Calculated properties

| Crystal | Symmetry | System | lab value | Method | E$_{f}$ [eV/atom] |
|---|---|---|---|---|---|
| rhombohedral germanium (Ge) | R$\bar{3}$m, rhombohedral | - | - | r2SCAN meta-GGA | 0.07 |
| trigonal Bi$_{2}$Ag$_{3}$Te$_{3}$I$_{3}$ | P31m, trigonal | - | - | r2SCAN+D4 | -0.25 |
| orthorhombic C$_{3}$H$_{3}$S$_{2}$Br | Fmm2, orthorhombic | - | - | r2SCAN+D4 | 0.02 |
| monoclinic Be$_{2}$MgH$_{6}$ | C2, monoclinic | - | - | HSE06 hybrid DFT | -0.11 |
| cubic TlPd$_{3}$ | Pm$\bar{3}$m, cubic | - | - | r2SCAN meta-GGA | -0.21 |
| monoclinic C$_{5}$H$_{6}$S$_{2}$Cl$_{2}$ | P2$_{1}$/m, monoclinic | - | - | r2SCAN+D4 | -0.14 |
| rhombohedral PtGeTe$_{3}$ | R3m, rhombohedral | - | - | r2SCAN+rVV10 | -0.27 |
| tetragonal lead metatantalate (PbTa$_{2}$O$_{6}$) | P4/mmm, tetragonal | - | - | r2SCAN meta-GGA | -2.71 |
| Cs2 Ge1 O4 Zn1 | I-4 | - | - | r2SCAN+U | -1.90 |
| Pd2InGa | P21 | - | - | r2SCAN meta-GGA | -0.59 |
| orthorhombic VCrMgO$_{4}$ | Imma, orthorhombic | - | - | r2SCAN+U | -2.65 |
| tetragonal ZnPd$_{2}$Mn | P4/mmm, tetragonal | - | - | r2SCAN meta-GGA | -0.57 |
| tetragonal MnCuO$_{2}$ | P4$_{2}$/mmc, tetragonal | - | - | r2SCAN+U | -1.33 |
| LiEu2CuN2 | P42/mnm | - | - | r2SCAN meta-GGA | -0.77 |
| Pt2B | P63/mmc | - | - | DFT (PBE) | -0.18 |
| orthorhombic CoWB | Pnma, orthorhombic | - | - | r2SCAN+rVV10 | -0.39 |
| B4 Ti1 Y1 | Cmmm | - | - | r2SCAN meta-GGA | -0.75 |
| monoclinic Be$_{2}$Rb$_{2}$O$_{3}$ | P2$_{1}$/c, monoclinic | - | - | r2SCAN meta-GGA | -2.24 |
| tetragonal TlRu$_{2}$La$_{5}$ | I4/mcm, tetragonal | - | - | DFT (PBE) | -0.32 |
| rhombohedral Al$_{3}$O$_{4}$F | R$\bar{3}$, rhombohedral | - | - | r2SCAN+rVV10 | -3.43 |
| tetragonal IrRhMn | P4/mmm, tetragonal | - | - | r2SCAN meta-GGA | -0.29 |
| orthorhombic ThScS$_{3}$ | Cmcm, orthorhombic | - | - | r2SCAN+rVV10 | -2.27 |
| tetragonal NiTc$_{3}$Y$_{2}$P$_{4}$ | P$\bar{4}$m2, tetragonal | - | - | r2SCAN+rVV10 | -0.97 |
| orthorhombic MnZn$_{2}$O$_{4}$ | Imma, orthorhombic | - | - | DFT (PBE) | -1.52 |
| tetragonal AlCoLi$_{2}$O$_{4}$ | P4$_{1}$22, tetragonal | - | - | r2SCAN+U | -2.37 |
| hexagonal Mo$_{3}$TlTe$_{3}$ | P6$_{3}$/m, hexagonal | - | - | r2SCAN+rVV10 | -0.34 |
| rhombohedral Zr$_{2}$LiN$_{3}$ | R3m, rhombohedral | - | - | r2SCAN meta-GGA | -1.65 |
| orthorhombic LuTlF$_{4}$ | Pbcm, orthorhombic | - | - | HSE06 hybrid DFT | -3.40 |
| monoclinic arsenic(III) selenide | - | - | formation enthalpy -102.5 kJ/mol (monoclinic, 298.15 K) | r2SCAN meta-GGA | -0.14 |
| eldfellite (sodium ferric sulfate) | - | - | - | r2SCAN+U | -1.75 |
| orthorhombic BiCs$_{6}$H$_{2}$I | Imm2, orthorhombic | - | - | r2SCAN+rVV10 | -0.69 |
| monoclinic CdHg$_{3}$Sb$_{4}$ | P2$_{1}$, monoclinic | spin-unpolarized | - | r2SCAN meta-GGA | 0.00 |